perovskite PbTiO3 with 6 Zr for Ti in 8 formula units, one quasi-random cell, stress-free, space group Cc | r2SCAN+rVV10 (remark: not checked against measurements) | max. O displacement from ideal site: 0.39 Å
beta-silicon carbide, point defect Pt_Si, 3C polytype, charge 0, spin 1, about Cs symmetry, nucleus: Pt with 4 C at 2.04 to 2.05 Å, part of the defect and with the most spin | DD-PBE0 on HSE06 geometries (remark: transition-metal guests' couplings missed their lab check; the ground state is unsure; much of the isotropic part may be the PAW potential's error; the orbital term is left out, and may be large) | ¹⁹⁵Pt isotropic hyperfine constant: -451 MHz
unpassivated tetragonal W2N(001) slab with the β-Mo2N structure, ordered monolayer of the amine C4H11N (R-NH2 → RNH2*, R = butyl), 5.46 molecules per square nanometre, with 1 in the computational cell | BEEF-vdW on rev-vdW-DF2 geometries (remark: not checked against measurements; the uncoated surface has a lower, rebuilt form) | grafting energy per molecule from the vapour onto the ungrafted surface (favourable when negative): -1.10 eV
amorphous ternary oxide containing indium and zinc in a mole ratio of 1 to 3, O atom (bonded to 1 In and 3 Zn; 3.49 Å from the defect) at an O vacancy (charge 0; the missing O was bonded to 1 In and 3 Zn; nearest metals Zn at 1.8 Å, Zn at 1.9 Å, In at 2.2 Å, Zn at 2.8 Å and Zn at 3.4 Å) | DFT (r2SCAN) (remark: such values missed their lab check; a learned potential made the glass) | NQCC C_Q for ¹⁷O: -2.70 MHz | quadrupolar asymmetry parameter ηQ: 0.58
Zn2SnO4 (P4122), with 6.25% of O replaced by H (3.1 × 10^21 cm^-3), periodic array of neutral dopants, site beside 3 Zn and 1 Sn, at the undoped r2SCAN lattice, site symmetry 1 | DFT (r2SCAN) (remark: not checked against measurements) | average H nearest-neighbor distance: 2.214 Å | shortest H nearest-neighbor distance: 1.740 Å | longest first-neighbour distance around the hydrogen atom: 2.597 Å | displacement of the H atom from its ideal lattice site: 0.39 Å | average first-shell distance around the replaced atom in the undoped lattice: 2.042 Å | mean stress-free linear lattice strain: 0.436 %
ferroelectric orthorhombic hafnium oxide, point defect W_Hf, charge +1, spin 1/2, about C1 symmetry, nucleus: W with 7 O at 1.93 to 2.20 Å, part of the defect and with the most spin | hybrid DFT (HSE06) (remark: the electron may be partly the host's own) | site spin magnetisation (Voronoi-cell integration): 0.759 electrons | s contribution to the site's PAW-sphere spin magnetisation: 0.041 electrons | spin-up minus spin-down p occupation in the atom's PAW sphere: 0.003 electrons | d-orbital spin population in the atom's PAW sphere: 0.744 electrons
titanium nitride (Fm-3m, no. 225), ordered substitutional alloy with Cr occupying 1/8 of the Ti sites, neutral Ti7CrN8 cell of symmetry Fm-3m, in tension along [100], other stresses relaxed | RPBE | true stress at 1% tensile strain: 4.49 GPa | true stress at 2.5% tensile strain: 10.3 GPa | true stress at 5% tensile strain: 17.4 GPa | true stress at 7.5% tensile strain: 20.4 GPa | true stress at 10% tensile strain: 21.4 GPa | true stress at 12.5% tensile strain: 22.3 GPa
aluminum (Fm-3m, no. 225), decohesion at a (111) layer of bismuth atoms substituting for aluminum, Γ_Bi = 3.63 nm⁻² (1 per 4 primitive 2D cells), cell charge q = 0, cleavage between atomic planes spaced by 2.30 Å, pre-cleavage state with Bi in the host | DFT (r2SCAN) (remark: the guests' form in the crystal is probably only metastable; estimated from the stress that remains) | expansion perpendicular to the sheet: 0.44 Å
ZrO2(-111) (monoclinic, hydroxylated, bridging OH at 4.5 nm⁻²), C atom (bonded to 3 H and N; one of 3 alike) of intact adsorbed NMe3, areal coverage of 0.75 per square nanometer | PBEsol ΔSCF on r2SCAN+rVV10 geometries (remark: its lab check passed, but had no case like this) | C 1s core-level binding energy (CLBE, from the surface's pre-adsorption vacuum level, aligned to one measured peak): 290.22 eV
amorphous ternary oxide containing indium and zinc in a mole ratio of 2 to 1, In atom (bonded to 5 O and 1 H; to 5 O without the defect; 2.02 Å from the defect) at interstitial H (charge -1; as H on metal; nearest metals In at 1.9 Å, In at 2.0 Å, Zn at 2.9 Å, In at 3.1 Å and In at 3.1 Å) | DFT (r2SCAN) (remark: not checked against measurements; a learned potential made the glass; usually not the lowest form at this charge; without the cell's charged background, about 0.2 eV higher per unit of positive charge; with the core hole its sign may differ) | ΔEB(In 1s, initial state) with respect to the pristine-film In average: -0.21 eV | initial-state ΔBE(In 1s) vs. the same atom without the defect: -0.06 eV
unsupported 8-cation-layer Hf0.5Zr0.5O2 (100) slab cleaved from the tetragonal P42/nmc phase, indexed with a = 3.6 Å, b = 3.6 Å, c = 5.2 Å, alternating Hf/Zr layers, coverage of 3 NH3 per 37 Å² surface cell on each side | LDA on r2SCAN+rVV10 geometries (remark: not checked against measurements) | γ_surf (mean of both faces, relative to the crystal and free NH3 at 0 K): 0.0 J/m² | total energy referenced to the bulk monoclinic (P21/c) crystal and isolated NH3 molecules at T = 0 K: 92.6 meV per cation | parent bulk phase energy with the monoclinic (P21/c) bulk set to zero: 84.5 meV per cation
oxygen vacancy (V_O) in amorphous indium scandium oxide with In:Sc = 5:1, average of 3 sites, O surrounded by 3 In + 1 Sc | hybrid DFT (HSE06) (remark: a learned potential made the glass; not checked against measurements; the RPA puts such levels lower in energy; leaves out sites that trap nothing; at some sites another trap is over 1 eV lower) | Ec − Et(+2/0), both charges kept at one site: -0.24 eV
one V atom on a free-standing octahedral (1T) TiS2 monolayer missing one S atom from the upper face and a nearest S atom from the lower face | RPBE on r2SCAN+rVV10 geometries (remark: the same calculation in r2SCAN+rVV10 missed its lab check; the empty opening is metastable; a lower state that displaces an atom of the sheet isn't counted) | binding energy at the most stable site, relative to the free atom (positive = bound): 4.14 eV | energy at the most stable site relative to an adatom on the pristine sheet: 0.27 eV
hexagonal gallium nitride, F_N–Mn_Ga, total magnetization (μB): 4 for q = 0, 5 for q = -1 | HISS + one-dimensional multiphonon theory with HSE06 coupling (remark: one charge is never the lowest (negative U); may be a broken-symmetry spin state; it has rearranged away from the named sites; such values missed their lab check badly, and real capture can be far faster) | direct nonradiative multiphonon electron capture cross section at T = 300 K, initial charge state 0: 2.1e-14 cm²
aqueous conversion of [Cr(C2H8N2)(OH)(H2O)3]²⁺ (octahedral, quartet, ligand bound by 2 amine N) to [Cr(C2H9N2)(OH)2(H2O)3]²⁺ (octahedral, quartet, ligand bound by 1 amine N, protonated at amine N), balanced by liquid water; ligand, in any protonation state: ethylenediamine | PBE0-D3(BJ)/SMD//B3LYP-D4 with no outer waters (remark: not checked against measurements) | ΔG° at 25 °C: 27.7 kJ mol⁻¹
β-gallium oxide, Li_Ga–Si_Ga, charge 0, spin 1/2, on the Ga site with 4 O at a mean 1.84 Å and the Ga site with 4 O at a mean 1.84 Å, about C1 symmetry, nucleus: Ga with 4 O at 1.81 to 1.89 Å, 1.89 Å from the atom with the most spin | hybrid DFT (HSE06) (remark: the isotropic part lacks core polarization) | ⁶⁹Ga isotropic hyperfine coupling: -83.1 MHz | ⁶⁹Ga anisotropic hyperfine parameter b (A∥ = a + 2b): 1.39 MHz